Calculated properties

The reaction Ge-H* + Ge2H6 → Ge-GeH3* + GeH4 on Ge(100)-(2×1), with one H on each dimer atom (1.28 nm² cell) was studied in r2SCAN+rVV10, where its length of the new Ge-Ge bond in the product equals 2.42 Å.